{"compound": "diamond cubic Si", "space_group": "Fd-3m, No. 227", "system": "C-Au pair (C_i–Au_Si), defect charge -2, Cs point symmetry", "method": "r²SCAN", "mean C–Si distance over 3 neighbors of the defect C atom in a 64-site cell with one k-point [angstrom]": 1.829, "total spin magnetic moment [Bohr magnetons]": 1}
{"compound": "amorphous SiO2 with 4.1 OH per nm²", "system": "reaction O-H* + O-Mo(NtBu)2(NMe2)* → (O)2Mo(NtBu)2* + HNMe2 (later ligand exchange; following O-H* + Mo(NtBu)2(NMe2)2 → O-Mo(NtBu)2(NMe2)* + HNMe2; the grafted Mo is bonded to one O of the surface), 1.45 nm² cell", "method": "RPBE//r2SCAN+rVV10", "remark": "r2SCAN+rVV10 missed its lab check on barriers; may be largely strain; one patch of a glass that a learned potential made", "reaction barrier [eV]": 0.58, "reverse reaction barrier relative to the adsorbed product state [eV]": 0.08, "overall reaction barrier, maximum energy rise from any state to a subsequent state, including product desorption [eV]": 0.58}